Relaxed structures from a DFT study of interstitial H near the interface of Al2O3 on In-terminated InAs(001)

They can include metastable forms and reference structures, such as a clean host or a free molecule. Learned potentials proposed many of the starting structures, and made any amorphous part.

A periodic cell (Al62As40H3In48O104, charge +1), relaxed in r2SCAN:
257
Lattice="12.2171 0 0 0 12.2171 0 -0.1269 -0.2775 28.9809" pbc="T T T"
In 11.964 2.718 0.077
In 2.87 0.083 0.434
In 11.916 8.972 0.438
In 6.306 8.783 0.518
In 6.204 2.969 0.568
In 8.939 6.155 0.56
In 9.189 11.863 0.573
As 1.426 4.342 1.502
As 4.459 7.335 1.648
As 1.438 10.543 1.76
As 10.716 1.306 1.913
As 4.451 1.545 1.903
As 7.405 10.635 1.984
As 7.563 4.563 2.096
As 10.618 7.435 2.084
In 3.004 8.96 3.223
In 0.051 5.872 3.315
In 9.158 2.931 3.389
In 2.847 3.031 3.359
In 9.046 9.069 3.409
In 5.923 6.033 3.476
In 0.043 12.053 3.456
In 5.915 12.17 3.473
As 1.512 7.47 4.834
As 1.485 1.426 4.941
As 7.571 1.424 4.894
As 10.707 4.423 4.896
As 4.412 4.466 4.938
As 7.519 7.549 4.926
As 4.447 10.497 4.862
As 10.623 10.565 4.909
In 6.015 2.939 6.415
In 9.097 5.973 6.355
In 12.149 8.974 6.378
In 2.991 12.062 6.423
In 9.079 12.088 6.433
In 12.141 2.898 6.478
In 2.964 6.012 6.5
In 6.023 9.062 6.457
As 4.523 1.372 7.936
As 7.563 4.47 7.904
As 10.607 7.466 7.919
As 1.435 10.54 7.9
As 10.584 1.397 7.968
As 1.434 4.443 7.981
As 4.542 7.514 7.984
As 7.548 10.584 7.976
In 3.018 9.091 9.441
In 12.122 12.054 9.438
In 2.979 2.895 9.46
In 9.052 2.947 9.468
In 12.071 5.917 9.5
In 6.056 5.951 9.505
In 9.077 8.999 9.451
In 6.042 12.117 9.532
As 1.492 7.478 10.837
As 1.415 1.377 10.969
As 7.554 1.464 11.041
As 4.531 4.368 10.991
As 7.585 7.475 11.02
As 10.61 10.537 10.953
As 4.482 10.613 11.033
As 10.56 4.39 11.08
In 2.95 5.943 12.387
In 0.024 9.002 12.352
In 9.106 -0.117 12.471
In 6.017 9.013 12.497
In 2.961 -0.035 12.562
In 12.096 2.809 12.572
In 9.099 5.988 12.626
In 6.011 2.912 12.657
As 4.373 7.502 13.895
As 10.834 7.502 13.899
As 7.489 10.664 13.923
As 1.439 4.423 13.964
As 1.405 10.574 13.961
As 10.648 1.227 14.185
As 4.459 1.386 14.222
As 7.459 4.537 14.202
In 9.204 9.158 15.142
In 8.774 2.598 15.375
In 3.179 3.281 15.526
In -0.001 5.932 15.521
In 2.924 9.137 15.507
In 5.705 6.003 15.624
H 8.224 7.719 15.625
In 12.003 11.673 15.714
In 5.893 11.871 15.716
O 7.202 1.328 16.003
O 4.73 10.084 16.106
O 10.993 9.901 16.243
O 4.001 5.003 16.512
O 10.854 5.112 16.724
O 6.374 7.538 16.912
O 1.379 6.689 16.983
O 3.763 7.693 17.116
O 1.173 0.063 17.216
Al 5.151 8.757 17.2
O 8.279 9.818 17.24
O 2.385 2.597 17.337
O 8.933 2.669 17.423
O 1.741 9.618 17.469
Al 3.025 6.091 17.588
O 9.731 7.731 17.574
Al 7.942 8.076 17.558
Al 9.785 5.954 17.734
Al 7.26 1.352 17.772
O 11.462 1.791 17.791
O 8.14 5.341 17.85
Al 10.741 9.187 17.829
O 6.017 0.064 17.937
Al 0.928 1.671 17.931
Al 1.331 8.058 18.112
O 8.664 0.461 18.442
Al 1.851 11.136 18.373
Al 8.661 10.952 18.511
Al 8.211 3.774 18.576
O 5.68 9.613 18.6
Al 9.984 1.753 18.704
O 6.726 2.78 18.739
O 10.424 10.655 18.779
O 11.993 8.436 18.887
O 3.418 11.486 18.908
Al 2.94 3.117 18.953
O 2.607 4.852 18.957
Al 5.092 11.231 18.985
O 2.433 7.333 19.286
O 7.555 7.718 19.286
O 5.499 5.119 19.425
O 10.054 5.912 19.473
O 1.601 2.111 19.602
O 9.221 3.056 19.862
Al 6.384 6.496 19.855
O 8.027 10.224 19.939
O 0.777 11.525 19.867
Al 5.787 3.534 20.041
O 4.233 2.621 20.075
Al 11.184 11.509 20.129
Al 6.565 9.15 20.173
O 10.614 0.936 20.301
O 0.246 6.158 20.332
Al 1.953 5.676 20.43
O 5.276 7.806 20.353
O 11.567 3.379 20.501
Al 11.141 5.023 20.518
Al 11.618 7.791 20.525
Al 3.566 7.899 20.515
Al 9.075 6.601 20.834
O 5.541 10.778 20.758
O 9.882 8.155 20.945
Al 0.864 2.799 21.05
O 7.469 6.051 21.205
O 2.978 9.41 21.201
Al 1.532 -0.056 21.399
Al 10.105 2.393 21.359
Al 8.925 9.727 21.406
O 3.107 6.508 21.492
O 10.598 10.537 21.498
O 3.291 0.074 21.605
O 5.934 1.071 21.646
Al 4.233 1.623 21.618
O 6.682 3.568 21.574
O 1.745 4.223 21.603
O 10.122 5.504 21.86
O 0.267 8.278 21.92
O 7.35 8.803 21.912
Al 4.081 10.642 21.917
O 0.843 1.404 22.121
Al 6.598 11.717 22.217
O 8.778 1.67 22.338
O 8.277 11.154 22.338
Al 1.635 9.318 22.436
O 0.843 10.927 22.444
Al 7.079 2.159 22.599
Al 7.085 5.128 22.677
O 3.838 2.665 22.922
O 10.985 2.982 22.948
O 5.286 5.151 23.01
Al 4.043 6.403 22.955
Al 11.414 10.754 23.064
O 4.826 7.916 23.196
O 5.367 10.929 23.166
Al 8.987 0.192 23.426
Al 1.542 4.594 23.393
O 0.148 5.604 23.406
Al 6.546 8.148 23.354
O 10.865 0.212 23.496
O 8.452 4.318 23.492
Al 12.073 1.703 23.647
Al 10.451 4.933 23.565
O 3.021 10.399 23.57
O 7.166 0.568 23.785
Al 0.02 7.416 23.766
O 1.785 8.214 23.762
Al 4.793 3.697 23.904
O 7.25 6.608 23.91
O 2.892 5.592 24.072
O 11.466 9.364 24.146
O 6.356 2.829 24.195
O 1.098 3.158 24.331
O 10.465 6.706 24.275
Al 4.262 11.32 24.43
O 8.957 11.331 24.928
O 6.596 9.047 24.958
Al 2.653 9.162 24.984
O 4.484 0.684 25.078
Al 8.31 3.607 25.093
O 0.624 0.905 25.238
Al 6.497 1.255 25.334
O 10.048 4.126 25.319
Al 7.51 10.453 25.496
O 4.457 4.372 25.554
O 0.402 7.533 25.643
Al 3.589 5.984 25.745
Al 7.258 6.37 25.688
O 3.491 7.801 25.78
O 4.234 10.156 25.752
O 8.178 2.005 25.911
Al 1.303 2.453 25.928
Al 11.966 9.227 25.859
O 1.432 10.128 25.907
Al 10.382 6.861 26
O 7.236 4.61 26.142
Al 5.154 8.435 26.082
O 6.472 11.713 26.202
O 5.627 6.735 26.285
Al 0.699 11.711 26.269
O 8.662 7.113 26.443
O 11.401 10.877 26.424
Al 9.72 11.187 26.527
Al 4.111 1.331 26.678
O 5.655 2.189 26.763
Al 5.663 3.984 26.756
Al 10.895 4.039 26.828
O 2.673 2.16 26.89
O 10.702 8.391 26.905
O 8.435 9.989 26.919
O 2.374 5.656 27.037
O 11.431 5.706 26.998
O 0.147 3.091 27.078
Al 0.807 6.591 27.091
Al 5.158 10.919 27.092
Al 8.754 1.801 27.603
O 9.583 0.25 27.67
Al 9.08 8.577 27.733
O 5.543 9.314 27.663
O 4.113 -0.105 27.79
O 0.965 0.073 28.007
O 10.003 3.011 27.978
H 9.156 5.176 28.033
O 5.042 4.258 28.388
O 0.967 7.562 28.492
H 0.307 11.772 28.5
O 7.599 1.52 28.862
O 7.997 7.749 28.909
O 10.018 9.76 28.937
In 3.201 5.236 28.973

A periodic cell (Al62As40H3In48O104, net moment 1 μB), relaxed in r2SCAN:
257
Lattice="12.2171 0 0 0 12.2171 0 -0.1269 -0.2775 28.9809" pbc="T T T"
In 3.428 5.612 0.076
In 0.53 2.58 0.169
In 6.516 8.683 0.406
In 2.73 0.349 0.501
In 9.287 11.937 0.518
In 6.243 2.94 0.585
In 11.992 9.094 0.596
In 9.282 6.153 0.712
As 1.589 4.534 1.666
As 4.591 7.437 1.662
As 10.822 1.472 1.757
As 1.516 10.652 1.844
As 7.52 10.627 1.91
As 4.547 1.551 1.986
As 7.64 4.61 2.022
As 10.704 7.634 2.302
In 3.1 9.053 3.241
In 9.241 2.981 3.322
In 0.02 -0.031 3.417
In 3 3.107 3.421
In 0.121 6.002 3.439
In 6.056 12.159 3.449
In 6.028 6.07 3.456
In 9.07 9.22 3.536
As 1.537 1.493 4.927
As 7.666 1.473 4.878
As 10.753 4.461 4.903
As 1.637 7.568 4.908
As 4.548 10.557 4.889
As 4.537 4.546 4.994
As 7.571 7.592 4.962
As 10.692 10.696 4.98
In 6.103 2.961 6.422
In 9.154 6.007 6.372
In -0.005 9.056 6.399
In 3.035 12.121 6.404
In 9.126 -0.042 6.487
In -0.018 2.941 6.481
In 3.051 6.062 6.546
In 6.066 9.088 6.495
As 4.568 1.415 7.94
As 7.617 4.507 7.932
As 10.66 7.519 7.925
As 1.497 10.606 7.926
As 10.643 1.465 8.011
As 1.484 4.488 7.991
As 4.598 7.56 8.05
As 7.59 10.629 7.999
In 6.058 -0.077 9.544
In 3.011 2.923 9.467
In 9.089 2.988 9.502
In 6.1 5.968 9.541
In 12.109 5.953 9.505
In 9.105 9.025 9.463
In 3.045 9.132 9.471
In 12.155 12.088 9.461
As 1.523 7.504 10.858
As 1.439 1.415 10.989
As 7.573 1.488 11.05
As 4.544 4.396 11.015
As 7.612 7.506 11.05
As 10.639 10.555 10.967
As 10.594 4.433 11.099
As 4.501 10.645 11.066
In 2.961 5.966 12.424
In 0.036 9.005 12.373
In 9.108 -0.114 12.471
In 6.012 9.02 12.528
In 2.952 -0.024 12.581
In 12.105 2.832 12.588
In 9.12 6.009 12.648
In 6.009 2.915 12.662
As 10.838 7.522 13.932
As 7.482 10.682 13.935
As 1.426 4.45 13.991
As 4.396 7.496 13.951
As 1.4 10.578 13.983
As 10.641 1.231 14.183
As 4.449 1.396 14.23
As 7.471 4.531 14.195
In 9.138 9.126 15.166
In 8.732 2.557 15.364
In 3.173 3.29 15.53
In 2.897 9.119 15.535
In -0.034 5.938 15.562
H 8.181 7.663 15.554
In 5.769 5.985 15.673
In 11.952 11.652 15.715
In 5.849 11.853 15.719
O 7.151 1.312 15.998
O 4.691 10.081 16.144
O 10.941 9.885 16.257
O 4.008 5.013 16.495
O 10.899 5.145 16.863
O 6.359 7.571 16.921
O 1.372 6.723 16.978
O 1.157 0.059 17.18
O 3.737 7.696 17.192
Al 5.12 8.761 17.244
O 2.322 2.633 17.322
O 8.214 9.796 17.259
O 8.86 2.663 17.41
O 1.701 9.619 17.475
Al 3.008 6.083 17.555
O 9.66 7.724 17.617
O 11.384 1.724 17.73
O 8.079 5.319 17.749
Al 7.881 8.072 17.664
Al 7.188 1.345 17.769
Al 9.717 5.947 17.776
Al 10.685 9.18 17.845
O 5.948 0.057 17.93
Al 0.862 1.667 17.864
Al 1.288 8.068 18.138
O 8.59 0.446 18.433
Al 1.807 11.144 18.366
Al 8.106 3.777 18.546
Al 8.597 10.939 18.525
Al 9.913 1.747 18.676
O 6.617 2.776 18.71
O 5.626 9.617 18.652
O 10.361 10.651 18.78
O 2.553 4.894 18.917
O 11.937 8.446 18.906
O 3.358 11.492 18.949
Al 2.835 3.143 18.973
Al 5.038 11.247 19.014
O 5.499 5.127 19.437
O 2.326 7.37 19.367
O 7.475 7.686 19.362
O 1.503 2.07 19.531
O 9.858 5.86 19.536
O 9.087 3.018 19.834
O 0.714 11.513 19.839
O 7.993 10.173 19.946
Al 6.317 6.495 20
O 4.107 2.688 20.137
Al 5.709 3.522 20.055
Al 11.125 11.504 20.122
Al 6.502 9.16 20.236
O 10.553 0.93 20.271
O 11.432 3.364 20.346
O 0.122 6.159 20.316
Al 1.86 5.707 20.398
O 5.206 7.821 20.424
Al 11.036 5.004 20.489
Al 11.598 7.826 20.571
Al 3.493 7.906 20.577
O 5.511 10.848 20.776
Al 0.692 2.749 20.932
Al 9.022 6.566 20.975
O 9.863 8.11 21.038
O 2.969 9.456 21.222
Al 9.984 2.377 21.316
Al 1.495 -0.061 21.352
O 1.63 4.157 21.406
O 7.403 6.064 21.358
Al 8.859 9.734 21.446
O 3.043 6.47 21.514
O 10.552 10.519 21.497
O 6.562 3.611 21.583
O 3.225 0.146 21.665
O 5.763 1.201 21.766
Al 4.08 1.772 21.754
O 10.056 5.368 21.928
O 0.356 8.236 21.921
Al 4.052 10.718 21.916
O 0.775 1.392 22.049
O 7.324 8.783 21.964
O 8.698 1.656 22.304
O 8.183 11.19 22.304
Al 6.515 11.866 22.266
O 0.818 10.935 22.414
Al 1.662 9.348 22.502
Al 7.045 2.342 22.785
O 11.005 2.964 22.829
Al 6.962 5.064 22.793
O 3.386 2.941 22.946
Al 3.945 6.445 23.013
Al 11.395 10.752 23.05
O 5.183 5.179 23.084
Al 1.706 4.289 23.238
O 4.817 7.909 23.218
O 5.302 10.98 23.188
O 0.35 5.476 23.299
Al 8.902 0.205 23.409
Al 6.538 8.093 23.409
O 10.804 0.204 23.469
Al 10.829 4.893 23.505
Al 12.027 1.651 23.586
O 2.964 10.348 23.598
O 7.942 3.849 23.664
Al 0.214 7.301 23.713
O 1.946 8.087 23.704
O 7.104 0.604 23.782
Al 4.531 3.8 23.989
O 7.241 6.537 24.009
O 2.849 5.444 24.072
O 11.583 9.346 24.077
O 5.791 2.626 24.181
O 10.7 6.696 24.162
O 0.951 3.088 24.343
Al 4.196 11.238 24.48
O 8.893 11.306 24.896
Al 2.71 9.034 25.018
O 6.579 9.034 24.975
O 10.151 4.224 25.094
O 4.264 0.593 25.16
O 0.606 0.812 25.164
Al 6.282 1.247 25.287
Al 8.445 3.566 25.367
Al 7.457 10.452 25.526
O 0.575 7.489 25.622
O 4.389 4.482 25.687
O 7.939 1.883 25.798
Al 3.298 5.883 25.769
Al 7.294 6.314 25.806
O 3.606 7.643 25.784
Al 12.015 9.164 25.786
O 4.192 10.05 25.795
Al 1.14 2.361 25.931
Al 10.444 6.79 25.872
O 1.459 10.028 25.875
O 7.175 4.56 26.201
Al 5.229 8.397 26.194
Al 0.702 11.608 26.172
O 6.355 11.683 26.184
O 11.387 10.815 26.291
O 8.798 6.929 26.437
Al 9.723 11.163 26.463
Al 3.962 1.321 26.734
O 5.925 6.891 26.68
O 5.506 2.167 26.814
Al 5.613 3.961 26.811
Al 10.831 4.02 26.759
O 10.763 8.324 26.762
O 2.525 2.19 26.916
O 11.45 5.66 26.897
O 8.461 9.93 26.891
O -0.057 2.922 27.123
Al 5.051 10.933 27.137
O 2.255 5.625 27.162
Al 0.736 6.609 27.165
O 9.365 3.279 27.279
Al 8.581 1.736 27.456
O 9.572 0.276 27.556
Al 9.233 8.552 27.683
O 5.546 9.379 27.736
O 3.996 -0.1 27.844
O 0.933 -0.081 27.876
H 0.235 11.671 28.362
O 5.035 4.235 28.462
O 0.874 7.592 28.547
O 10.151 9.81 28.82
O 7.594 1.436 28.852
H 10.334 4.853 28.937
O 8.259 7.65 28.892

A periodic cell (Al62As40H3In48O104, charge +1), relaxed in r2SCAN:
257
Lattice="12.2171 0 0 0 12.2171 0 -0.1269 -0.2775 28.9809" pbc="T T T"
In 3.345 5.52 0.032
In 11.635 3.273 0.254
In 6.455 8.626 0.409
In 2.851 0.092 0.452
In 6.188 2.886 0.466
In 11.951 9.105 0.505
In 9.157 11.937 0.514
H 10.742 4.968 0.554
In 9.252 6.167 0.89
As 1.51 4.384 1.601
As 4.516 7.364 1.623
As 10.708 1.385 1.847
As 1.478 10.587 1.837
As 4.474 1.535 1.906
As 7.433 10.585 1.904
As 7.589 4.512 1.986
As 10.767 7.666 2.317
In 3.072 8.981 3.245
In 9.159 2.919 3.395
In 2.927 3.042 3.406
In 0.16 5.922 3.373
In 5.986 6.027 3.411
In 5.966 12.133 3.423
In 0.04 12.156 3.44
In 9.027 9.204 3.514
As 7.569 1.42 4.889
As 4.489 4.502 4.944
As 10.721 4.454 4.866
As 1.589 7.52 4.894
As 7.532 7.553 4.919
As 4.492 10.524 4.877
As 1.51 1.464 4.958
As 10.659 10.672 4.954
In 6.041 2.941 6.427
In 9.123 5.988 6.352
In 12.174 9.021 6.386
In 3.008 12.079 6.429
In 12.145 2.941 6.475
In 3.025 6.029 6.526
In 6.04 9.058 6.468
In 9.086 12.145 6.478
As 4.532 1.388 7.947
As 7.586 4.485 7.907
As 10.624 7.494 7.911
As 1.455 10.568 7.92
As 10.604 1.443 7.992
As 1.456 4.465 7.978
As 4.571 7.533 8.024
As 7.559 10.596 7.982
In 2.98 2.905 9.468
In 9.057 2.971 9.491
In 6.077 5.95 9.524
In 12.085 5.937 9.495
In 9.082 9.006 9.457
In 3.023 9.104 9.461
In 6.041 12.118 9.54
In 12.125 12.072 9.451
As 1.496 7.488 10.852
As 1.415 1.392 10.98
As 7.553 1.47 11.044
As 4.527 4.38 11.001
As 7.591 7.485 11.034
As 10.614 10.541 10.957
As 10.57 4.416 11.085
As 4.483 10.621 11.052
In 2.946 5.951 12.407
In 0.015 8.999 12.368
In 6.002 9.003 12.516
In 9.094 12.092 12.47
In 2.944 -0.036 12.571
In 12.087 2.819 12.577
In 9.099 5.994 12.638
In 5.997 2.908 12.659
As 4.371 7.491 13.934
As 10.82 7.506 13.923
As 7.473 10.66 13.929
As 1.413 4.439 13.973
As 1.393 10.57 13.975
As 10.638 1.22 14.176
As 4.441 1.386 14.223
As 7.452 4.529 14.197
In 9.17 9.149 15.162
In 8.744 2.565 15.355
In 3.156 3.282 15.517
In 2.897 9.123 15.531
In -0.028 5.933 15.552
H 8.208 7.699 15.636
In 5.725 5.985 15.657
In 11.971 11.66 15.718
In 5.855 11.854 15.714
O 7.173 1.303 15.982
O 4.697 10.075 16.13
O 10.966 9.891 16.259
O 3.984 5 16.501
O 10.888 5.125 16.827
O 6.351 7.547 16.925
O 1.367 6.709 16.985
O 1.155 0.055 17.207
O 3.737 7.693 17.18
Al 5.125 8.757 17.232
O 2.32 2.619 17.315
O 8.249 9.809 17.255
O 8.879 2.653 17.403
O 1.71 9.618 17.478
Al 3.006 6.079 17.573
O 9.7 7.727 17.611
Al 7.912 8.072 17.594
O 11.399 1.747 17.742
Al 7.214 1.349 17.751
O 8.103 5.33 17.79
Al 9.746 5.953 17.766
Al 10.711 9.185 17.848
O 5.963 0.071 17.921
Al 0.87 1.667 17.887
Al 1.301 8.065 18.132
O 8.607 0.45 18.44
Al 1.823 11.138 18.38
Al 8.151 3.771 18.544
Al 8.628 10.943 18.526
O 5.662 9.623 18.624
Al 9.931 1.739 18.68
O 6.649 2.792 18.682
O 10.392 10.655 18.789
Al 2.852 3.13 18.946
O 2.547 4.874 18.94
O 11.961 8.446 18.916
O 3.384 11.475 18.939
Al 5.065 11.244 18.997
O 2.351 7.354 19.349
O 7.515 7.706 19.317
O 5.446 5.152 19.369
O 9.923 5.883 19.52
O 1.519 2.094 19.555
O 9.141 3.031 19.835
Al 6.326 6.506 19.882
O 0.747 11.516 19.87
Al 5.692 3.548 19.972
O 8.02 10.196 19.955
O 4.139 2.645 20.076
Al 11.155 11.505 20.135
Al 6.536 9.162 20.205
O 10.587 0.933 20.276
O 11.479 3.375 20.444
Al 1.885 5.704 20.418
O 0.153 6.161 20.358
O 5.231 7.824 20.383
Al 11.053 5.015 20.513
Al 11.611 7.825 20.572
Al 3.519 7.908 20.55
O 5.537 10.83 20.762
Al 9.013 6.593 20.908
Al 0.765 2.77 20.986
O 9.874 8.125 21.023
O 7.395 6.053 21.25
O 2.985 9.439 21.232
Al 10.038 2.38 21.327
Al 1.515 -0.055 21.39
Al 8.892 9.727 21.442
O 6.516 3.598 21.511
O 1.665 4.191 21.51
O 3.053 6.5 21.515
O 10.58 10.529 21.515
O 3.261 0.119 21.638
Al 4.158 1.718 21.687
O 5.847 1.16 21.756
O 10.033 5.406 21.913
O 0.324 8.268 21.949
O 7.341 8.771 21.937
Al 4.085 10.701 21.9
O 0.802 1.405 22.093
O 8.733 1.63 22.28
O 8.229 11.154 22.35
Al 6.574 11.828 22.276
Al 1.675 9.348 22.504
O 0.84 10.938 22.453
Al 7.077 2.326 22.677
Al 6.936 5.085 22.67
O 3.555 2.8 22.927
O 10.991 2.987 22.911
Al 3.966 6.427 22.996
O 5.181 5.155 23.051
Al 11.413 10.759 23.075
O 4.826 7.896 23.232
O 5.343 10.961 23.176
Al 1.585 4.426 23.316
Al 8.958 0.197 23.42
O 8.015 3.905 23.44
O 0.242 5.551 23.354
Al 6.552 8.099 23.382
O 10.847 0.219 23.494
Al 10.723 4.936 23.516
Al 12.06 1.68 23.639
O 2.999 10.367 23.602
Al 0.113 7.395 23.738
O 7.172 0.596 23.81
O 1.871 8.15 23.771
Al 4.606 3.731 23.948
O 7.254 6.528 23.947
O 2.817 5.505 24.06
O 11.548 9.359 24.139
O 5.988 2.692 24.225
O 10.584 6.717 24.196
O 0.987 3.128 24.379
Al 4.241 11.27 24.458
O 8.968 11.303 24.919
O 6.621 9.029 24.959
Al 2.728 9.087 25.021
O 4.396 0.624 25.141
Al 8.299 3.594 25.113
O 10.007 4.199 25.133
O 0.632 0.857 25.242
Al 6.383 1.25 25.309
Al 7.515 10.446 25.504
O 4.408 4.482 25.621
O 0.444 7.479 25.647
Al 3.317 5.899 25.747
Al 7.318 6.355 25.748
O 8.081 1.988 25.848
O 3.586 7.675 25.793
Al 12.026 9.21 25.849
O 4.244 10.077 25.771
Al 10.44 6.889 25.914
O 1.485 10.056 25.927
Al 1.196 2.416 25.997
O 7.232 4.582 26.153
Al 5.235 8.39 26.157
O 6.447 11.697 26.192
Al 0.752 11.657 26.267
O 8.77 7.031 26.438
O 11.44 10.856 26.399
Al 9.756 11.159 26.51
O 5.897 6.849 26.592
Al 4.039 1.344 26.708
Al 10.811 4.033 26.684
O 5.593 2.197 26.825
Al 5.634 4.012 26.767
O 10.751 8.394 26.849
O 2.643 2.257 26.874
O 8.459 9.951 26.914
O 11.337 5.687 26.967
O -0.016 3.054 27.106
O 2.226 5.611 27.103
Al 5.139 10.923 27.104
Al 0.699 6.577 27.162
Al 8.686 1.779 27.514
O 9.611 0.281 27.592
Al 9.175 8.553 27.722
O 5.573 9.35 27.709
O 4.071 -0.11 27.794
O 9.7 3.198 27.762
O 1.081 0.017 27.958
O 5.031 4.261 28.413
H 0.26 -0.125 28.451
O 0.863 7.556 28.546
O 7.603 1.4 28.827
O 8.221 7.594 28.922
O 10.054 9.802 28.892
